{"compound": "(001)-oriented baddeleyite-type hafnia surface", "system": "7.9 Å slab", "method": "r²SCAN", "electron affinity [eV]": 2.7, "measured": "HfO2 (phase not stated): electron affinity 2.7 eV"}
{"compound": "Al1 Mg1", "space_group": "Pmma, #51", "method": "r²SCAN", "density of states within about 0.4 eV of the Fermi level [states/eV per atom]": 0.368, "highest zone-centre vibration of the computed cell [cm⁻¹]": 318.2, "energy of mixing from Mg and Al in the P63/mmc structure [meV/atom]": 0.499}